At the r2SCAN+rVV10 level, the reaction O-H* + Cu(hfac)(vtms) → O-Cu(vtms)* + Hhfac (first ligand exchange; vtms = vinyltrimethylsilane) on hydroxylated m-HfO2(-111) (2.3 terminal OH nm⁻², 2.3 bridging OH nm⁻²) (periodic surface cell, 1.31 nm²) shows a d(H–O) at the TS (bond formed) of 0.98 angstrom, a d(Cu–O) at the TS (bond formed) of 1.85 angstrom, a d(O–H) at the TS (bond cleaved) of 2.45 angstrom, a TS bond length of the shorter of the two Cu–O bonds that are cleaved of 2.03 angstrom, a TS bond length of the longer of the two Cu–O bonds that are cleaved of 2.64 angstrom and a lower bound on the imaginary frequency of the transition state of 154 cm⁻¹.

At the RPBE//rev-vdW-DF2 level, the reaction CH3CH2I* → CH3CHI* + H* on Ru(0001) precovered with 2.0 CH2CHCHCH2 per nm² (1.02 nm² cell) (remark: only an estimate, as no saddle converged; further bonds break past the saddle; the top lies below the separated reactants or products) shows an Ea from the adsorbed reactant of 0.85 eV.